formula  system  theory  remark  result
hydrogenated amorphous silicon, with 10% H (modelled as H12Si108)  reaction Si-H + HBr → Si-Br + H2 of one molecule with one Si-H bond, at one 1.49 Å bond picked for a low transition state, with the attacked Si bonded to H at 1.49, Si at 2.32, Si at 2.32 and Si at 2.35 Å, and the leaving H to 1 Si  r2SCAN+rVV10  a learned potential made the glass; some cells of the glass have a lower form  zero-point contribution to the precursor-state energy (referenced to the gas-phase molecule and pristine glass) 0.03 eV; ZPE of products minus ZPE of reactants (free gas and empty glass as reactants, by-product removed to the gas phase) -0.08 eV
hydrogenated a-C containing 36 atom % H (C96H54 supercell)  reaction C=C + HBr → C(Br)-CH of one molecule with one C=C bond, at one 1.34 Å bond picked as typical, with the attacked C bonded to 1 H and 2 C, and the double bond's other C to 3 C at angles of 114° and 123° to the bond  r2SCAN+rVV10  the glass is a bond-switching model; other bonds change too; the molecule is no longer intact at the start  zero-point contribution to the precursor-state energy (referenced to the gas-phase molecule and pristine glass) 0.17 eV
amorphous As2Se3  reaction Se-Se + H2O → Se-OH + H-Se of one molecule with one Se-Se bond, at one 2.46 Å bond picked for a low transition state, with the attacked Se bonded to 1 As and 1 Se, and the leaving Se to 1 As and 1 Se at an angle of 80° to the bond  r2SCAN+rVV10  a learned potential made the glass  zero-point contribution to the precursor-state energy (referenced to the gas-phase molecule and pristine glass) 0.06 eV; transition-state ΔZPE with respect to the free molecule and the bare glass -0.04 eV; ZPE(products) − ZPE(free reactant molecule) − ZPE(empty glass) -0.01 eV
Na2Si2O5 (amorphous)  reaction Na-O + NH3 → Na-NH2 + H-O of one molecule with one Na-O bond, for cleavage of one typical Na–O bond of length 2.24 Å, Na center bound to 5 O, departing O bound to 1 Si and 3 Na, angles at O of 86°, 116° and 120° to the bond  r2SCAN+rVV10  a learned potential made the glass; other bonds change too; includes a lasting rearrangement of the glass  zero-point contribution to the precursor-state energy (referenced to the gas-phase molecule and pristine glass) 0.13 eV
amorphous SiOₓ with x = 1.5 (modelled as Si44O66)  reaction Si-O + NH3 → Si-NH2 + H-O of one molecule with one Si-O bond, at one 1.63 Å bond picked for a low transition state, with the attacked Si bonded to 3 O and 1 Si, and the leaving O to 2 Si at an angle of 157° to the bond  r2SCAN+rVV10  the glass is a bond-switching model  zero-point contribution to the precursor-state energy (referenced to the gas-phase molecule and pristine glass) 0.09 eV; ZPE(products) − ZPE(free reactant molecule) − ZPE(empty glass) 0.08 eV
amorphous organosilicate dielectric (SiCOH) containing one -CH3 group per silicon atom (simulated as Si22C22O33H66)  reaction Si-CH3 + H2S → Si-SH + CH4 of one molecule with one Si-CH3 bond, bond length 1.84 Å at one typical site, attacked Si: O 1.62, 1.63, 1.63 Å, C 1.84 Å, leaving C neighbours 3 H and 1 Si, angles with the bond 111°, 111°, 111°  r2SCAN+rVV10  the glass is a bond-switching model  zero-point contribution to the precursor-state energy (referenced to the gas-phase molecule and pristine glass) 0.06 eV; transition-state ΔZPE with respect to the free molecule and the bare glass 0.02 eV; ZPE of products minus ZPE of reactants (free gas and empty glass as reactants, by-product removed to the gas phase) 0.07 eV
amorphous SnO2  reaction Sn-O + H2O → Sn-OH + H-O of one molecule with one Sn-O bond, at one 2.05 Å bond picked as typical, with the attacked Sn bonded to 6 O, and the leaving O to 3 Sn at angles of 102° and 130° to the bond  r2SCAN+rVV10  a learned potential made the glass; other bonds change too; includes a lasting rearrangement of the glass  zero-point contribution to the precursor-state energy (referenced to the gas-phase molecule and pristine glass) 0.09 eV
LaAlO3 (amorphous)  reaction Al-O + H2 → Al-H + H-O of one molecule with one Al-O bond, one representative site: d(Al–O) = 1.76 Å, attacked Al neighbors 4 O, leaving O neighbors 2 Al + 1 La, ∠Al–O–X = 113°, 125° from this bond  r2SCAN+rVV10  a learned potential made the glass; other bonds change too  zero-point contribution to the precursor-state energy (referenced to the gas-phase molecule and pristine glass) 0.23 eV
La2Si2O7 (amorphous)  reaction La-O + NH3 → La-NH2 + H-O of one molecule with one La-O bond, for cleavage of one typical La–O bond of length 2.68 Å, La center bound to 7 O, departing O bound to 1 Si and 3 La, angles at O of 88°, 102° and 105° to the bond  r2SCAN+rVV10  a learned potential made the glass; other bonds change too; includes a lasting rearrangement of the glass  zero-point contribution to the precursor-state energy (referenced to the gas-phase molecule and pristine glass) 0.16 eV; ZPE(products) − ZPE(free reactant molecule) − ZPE(empty glass) 0.08 eV
GeSe (amorphous)  reaction Ge-Se + HCl → Ge-Cl + H-Se of one molecule with one Ge-Se bond, breaking one 2.55 Å bond, chosen for its low saddle-point energy, between an attacked Ge with 2 Se ligands and a leaving Se linking 2 Ge at an angle of 107°  r2SCAN+rVV10  a learned potential made the glass  zero-point contribution to the precursor-state energy (referenced to the gas-phase molecule and pristine glass) 0.03 eV
Hf2Si2O5N2 (amorphous)  reaction Si-N + HCl → Si-Cl + H-N of one molecule with one Si-N bond, attack on Si bonded to 3 O and 1 N, at one 1.7 Å bond chosen for a low-energy TS, the leaving N linked to 2 Si and 2 Hf with angles of 88°, 121° and 142° to that bond  r2SCAN+rVV10  a learned potential made the glass  zero-point contribution to the precursor-state energy (referenced to the gas-phase molecule and pristine glass) 0.05 eV
GeO2 (amorphous)  reaction Ge-O + HBr → Ge-Br + H-O of one molecule with one Ge-O bond, breaking one 1.74 Å bond, chosen for its low saddle-point energy, between an attacked Ge with 4 O ligands and a leaving O linking 2 Ge at an angle of 131°  r2SCAN+rVV10  a learned potential made the glass  zero-point contribution to the precursor-state energy (referenced to the gas-phase molecule and pristine glass) 0.05 eV
SiOCN (amorphous, 11 at% H, model formula Si40O40N18C10H14)  reaction Si-C + CH3OH → Si-OCH3 + H-C of one molecule with one Si-C bond, a single typical 1.84 Å bond between the attacked Si (bound to 1 O, 3 C) and the leaving C (bound to 2 H, 2 Si, angles to the bond 105°, 109°, 114°)  r2SCAN+rVV10  the glass is a bond-switching model  zero-point contribution to the precursor-state energy (referenced to the gas-phase molecule and pristine glass) 0.05 eV; transition-state ΔZPE with respect to the free molecule and the bare glass -0.03 eV; ZPE(products) − ZPE(free reactant molecule) − ZPE(empty glass) 0.14 eV
x = 1.75 composition of a-SiOₓ modeled by Si40O70  reaction Si-Si + HBr → Si-Br + H-Si of one molecule with one Si-Si bond, single reaction site chosen for low E_TS, 2.37 Å bond, first shell of attacked Si: 3 O and 1 Si, of leaving Si: 3 O and 1 Si, θ at the leaving atom = 107°, 110° and 112° relative to the bond  r2SCAN+rVV10  the glass is a bond-switching model  zero-point contribution to the precursor-state energy (referenced to the gas-phase molecule and pristine glass) 0.05 eV; ZPE(products) − ZPE(free reactant molecule) − ZPE(empty glass) 0.12 eV
MgSiO3 (amorphous)  reaction Si-O + H2 → Si-H + H-O of one molecule with one Si-O bond, one representative site: d(Si–O) = 1.73 Å, attacked Si neighbors 4 O, leaving O neighbors 2 Si + 1 Mg, ∠Si–O–X = 94°, 158° from this bond  r2SCAN+rVV10  a learned potential made the glass  zero-point contribution to the precursor-state energy (referenced to the gas-phase molecule and pristine glass) 0.23 eV
SiN:H (Si-rich, amorphous, H content 13 at.%, model Si52N56H16)  reaction Si-H + HCl → Si-Cl + H2 of one molecule with one Si-H bond, attacked site SiH_1N_2Si_1, representative 1.48 Å bond, leaving H bound to 1 Si  r2SCAN+rVV10  the glass is a bond-switching model  zero-point contribution to the precursor-state energy (referenced to the gas-phase molecule and pristine glass) 0.06 eV; ZPE of products minus ZPE of reactants (free gas and empty glass as reactants, by-product removed to the gas phase) -0.10 eV